Simulation summary

Calculations on In2Ga2AsPSb2 [Cm] with PBE+D3 (remark: doubtful: it includes the strain energy of another functional's geometry) yield an energy of mixing from InGaAsSb and InGaPSb in the Cm structure of 9.099 meV/atom.